* cubic HfFe₂ (Fd3̄m, cubic), Ta dopant on a Hf site (TaHf), 1 in 8: DFT (PBEsol) lattice constant a 6.865 Å, mean distance from the doped site to its 16 nearest neighbours 2.863 Å, change in volume per atom -0.852 %